DFT results

r2SCAN+rVV10 gives P-3m1 Ca(OH)2(0001) on Fm-3m CoSi2(111) (remark: an idealized interface; this method failed its lab check) a clamped-ion inverse interface capacitance of 4.3 m²/F and an EOT adder in the frozen-ion approximation of 1.5 Å.
r2SCAN+rVV10 gives a film of rhombohedral PtTe(0001) on tetragonal PtS(101) (remark: this method failed a lab check: work of separation) an ideal work of separation of 0.73 J m-2.
r2SCAN+rVV10 with HSE06 band edges predicts that cubic TiC(100) deposited on trigonal CaCd$_{2}$P$_{2}$(0001) (remark: this method failed a lab check: a barrier's change between two metals on one substrate) has an n-type Schottky barrier of 1.44 eV and a p-type Schottky barrier of 0.17 eV.
r2SCAN+rVV10 gives a film of rhombohedral B$_{6}$O(10$\bar{1}$1) on cubic GeTe(100) an ideal work of separation of 2.16 J m-2, a shortest interatomic distance across the interface of 1.97 Å and an interface dipole barrier of 1.19 eV.
r2SCAN+rVV10 gives Co(0001) on ZrC(001) (rock salt structure) an ideal work of separation of 2.88 J m-2, an effective work of adhesion min(W$_{sep}$, 2γ_metal) of 2.88 J m-2, a Young–Dupré contact angle of 83 deg and an equilibrium interface separation d$_{eq}$ of 1.82 Å.
r2SCAN+rVV10 predicts that Pm-3m LaMg(110) on I4/mmm Bi2O2Te(103) (remark: this method failed a lab check: work of separation) has an ideal work of separation of 2.27 J m-2.
r2SCAN+rVV10 with HSE06 band edges gives SiO$_{2}$(100) [P4$_{1}$2$_{1}$2] on tetragonal Ga$_{2}$AsP(100) [zincblende (110)] a valence band lineup (SiO$_{2}$ measured from Ga$_{2}$AsP) of -3.29 eV and a conduction band lineup (SiO$_{2}$ measured from Ga$_{2}$AsP) of 2.51 eV.
In experiments on Cu on SnO2, the Schottky barrier for electrons is 0.47 eV (298 K, photoresponse). r2SCAN+rVV10 with HSE06 band edges predicts that Cu(001) on SnO2(100) (rutile structure) has an n-type Schottky barrier of -0.61 eV.
r2SCAN with HSE06 band edges gives the Ti$_{5}$Si$_{3}$–CdZnTe$_{2}$(110) interface (remark: this method failed a lab check: a barrier's change between two contacts on one III–V crystal; this method failed a lab check: a barrier's change between two nitrides or other such compounds on Si or Ge) an n-type Schottky barrier of 0.53 eV and a p-type Schottky barrier of 0.95 eV.
r2SCAN predicts that the MoSi$_{2}$–AlGaSb$_{2}$(001) interface has an interface energy E$_{int}$ of 1.92 J m-2.
r2SCAN with HSE06 band edges gives the MgPd–c-BN(001) interface (remark: this method failed its lab check) an n-type Schottky barrier of 3.18 eV and a p-type Schottky barrier of 2.61 eV.
r2SCAN+rVV10 predicts that Cu(001) on GaN(10−10) (wurtzite structure) has an equilibrium interface separation d$_{eq}$ of 1.96 Å.